DFT results

In2PSb (P-1), neutral P vacancy (5-fold site), 36-atom cell
functional: r2SCAN meta-GGA
electronic density of states near the Fermi level (within about 0.4 eV): 0.299 states/eV per atom

LaMn2Al2C (P4/mmm)
functional: LAK
electronic density of states near the Fermi level (within about 0.4 eV): 0.445 states/eV per atom
spin polarisation near the Fermi level: 19.06 %
highest spin moment of any atom: 2.894 μ_B

BaIrPdIn2 (P4/nmm), neutral v_In (4-fold site), supercell of 30 atoms
functional: r2SCAN+rVV10
electronic density of states near the Fermi level (within about 0.4 eV): 0.473 states/eV per atom

Sn5Se7 (C2/m), Bi_Sn (site 3 of 3), 6.67% Bi doping
functional: r2SCAN meta-GGA
electronic density of states near the Fermi level (within about 0.4 eV): 0.287 states/eV per atom

HfVGa (Imma), W_V, 1/12 substitution
functional: r2SCAN-L
electronic density of states near the Fermi level (within about 0.4 eV): 0.905 states/eV per atom

ScGe (C2/c), Sn substituting for Ge, 1 in 14
functional: SOGGA
electronic density of states near the Fermi level (within about 0.4 eV): 0.521 states/eV per atom

Ag2SbF8 (C2/m)
functional: BEEF-vdW
electronic density of states near the Fermi level (within about 0.4 eV): 0.241 states/eV per atom

ZrCo4P2 (P42/mnm)
functional: HSE06 hybrid DFT
electronic density of states near the Fermi level (within about 0.4 eV): 0.203 states/eV per atom
spin polarisation near the Fermi level: 18.81 %
highest spin moment of any atom: 1.698 μ_B

Ta2Mo3S5Se5 (P1), Bi substituting for Mo (next to 4 S and 2 Se), 1 in 6
functional: vdW-DF2
electronic density of states near the Fermi level (within about 0.4 eV): 0.447 states/eV per atom

InCoSb (F-43m), neutral In-on-Co antisite, 24-atom cell
functional: r2SCAN+rVV10
electronic density of states near the Fermi level (within about 0.4 eV): 0.386 states/eV per atom

SrAu4CuGa2 (R-3m), Cd_Cu, 1/4 substitution
functional: r2SCAN meta-GGA
electronic density of states near the Fermi level (within about 0.4 eV): 0.327 states/eV per atom

Sc6AsP2Sb3 (C2/m)
functional: HSE06 hybrid DFT
electronic density of states near the Fermi level (within about 0.4 eV): 0.142 states/eV per atom

La5In3O (Fmmm)
functional: HSE06 hybrid DFT
electronic density of states near the Fermi level (within about 0.4 eV): 0.648 states/eV per atom

Ti2FePt (P4/mmm), Zr_Ti, 1/16 substitution
functional: r2SCAN+SOC
electronic density of states near the Fermi level (within about 0.4 eV): 0.794 states/eV per atom

BaMgAg (Fmmm)
functional: GGA-PBEsol
electronic density of states near the Fermi level (within about 0.4 eV): 0.774 states/eV per atom

ScZr2Zn3 (P4/mmm)
functional: HSE06 hybrid DFT
electronic density of states near the Fermi level (within about 0.4 eV): 0.506 states/eV per atom